According to PBE, tungsten silicide (WSi2) (Fm-3m, #225) (remark: doubtful: it includes the strain energy of another functional's geometry) has a relative energy E_rel vs. the MoSi2-type polymorph of 864.7 meV/atom.